Computed values

Task: estimate the DFT (PBEsol) result for the Ge$_{As}$ defect (6-fold site) in monoclinic SrAs$_{3}$ (C2/m) (doped with 8.33% germanium).
Answer: density of states within about 0.4 eV of the Fermi energy 0.184 states/eV per atom

Task: estimate the DFT-LDA result for 1T-PdS$_{2}$ (P$\bar{3}$m1).
Answer: density of states within about 0.4 eV of the Fermi energy 0.336 states/eV per atom

Task: estimate the r2SCAN meta-GGA result for the V$_{N}^{0}$ defect (next to 3 Nb and 3 Ti) in rhombohedral TiNb$_{3}$C$_{2}$N$_{2}$ (R3m) (32-atom simulation cell).
Answer: density of states within about 0.4 eV of the Fermi energy 0.330 states/eV per atom

Task: estimate the MS-B86bl result for Ti2IrCo2PtAl2 (P-4m2).
Answer: density of states within about 0.4 eV of the Fermi energy 0.307 states/eV per atom, spin polarisation near the Fermi level 88.65 % and maximum site-projected spin moment 1.438 μ_B

Task: estimate the HSE06 hybrid DFT result for the Zr$_{Fe}^{0}$ defect (next to 4 Fe and 6 Ga) in monoclinic ZrFe$_{5}$Ga$_{7}$ (Cm) (26-atom simulation cell).
Answer: density of states within about 0.4 eV of the Fermi energy 0.306 states/eV per atom, spin polarisation near the Fermi level -18.97 %, net spin magnetic moment per cell 20.55 μ_B and maximum site-projected spin moment 2.906 μ_B

Q: What does HSE06 hybrid DFT give for monoclinic Ca$_{2}$LaCu$_{4}$Si$_{4}$ (C2/m)?
A: The density of states within about 0.4 eV of the Fermi energy is 0.352 states/eV per atom.

Task: estimate the HSE06 hybrid DFT result for the P$_{Si}$ defect (site 2 of 3) in trigonal VSiC$_{2}$ (P3m1) (site fraction 1/12).
Answer: density of states within about 0.4 eV of the Fermi energy 0.212 states/eV per atom

Task: estimate the HISS result for the As$_{Ga}^{0}$ defect (site 2 of 3) in monoclinic Ga$_{3}$AlN$_{2}$As$_{2}$ (Cm) (32-atom simulation cell).
Answer: density of states within about 0.4 eV of the Fermi energy 0.041 states/eV per atom